- PtSeS/MoTe₂ van der Waals heterostructure: r2SCAN+rVV10 adhesion energy 16.3 meV/Å², separation between the two sheets 3.56 Å, interface dipole potential step 0.261 eV